Calculated properties

Calculations on Ti4Ir7Co (C2/m) with PBEsol yield an avg. NN distance at the Ti site (16 neighbors) of 2.988 Å.